Calculated properties

## bimolecular gas-phase exchange AlH(CH3)2 + SiH4 → AlH2(CH3) + SiH3CH3
PW6B95-D3(BJ)//ωB97X-D3(BJ) results
remark: not checked against measurements
reaction enthalpy at 298 K: 4.0 kJ/mol

## the gas-phase oxidative addition Ru(CH2CHCH2)2 + SiH2Cl2 → Ru(CH2CHCH2)2(SiH2Cl)Cl
PW6B95-D3(BJ)//ωB97X-D3(BJ) results
remark: the same calculation in ωB97M-V missed its lab check on transition metals' reaction enthalpies; a species has a lower, rearranged form
reaction enthalpy at 298 K: -116.5 kJ/mol